{"formula": "YAl3N4", "sg": "Cm", "case": "Mn atom occupying an Y lattice site, chemically ordered alloy, growth conditions giving the lowest formation energy, Δμ(Mn) = -0.43 eV, Δμ(Y) = -2.89 eV with respect to elemental Mn and Y", "xc": "r²SCAN with HSE06 band edges", "remark": "the host itself is unstable; the chemical potentials are unsure; the defect may not keep this charge in a larger cell; not checked against measurements", "formation energy with Fermi level at valence band top (charge +3) [eV]": -3.19}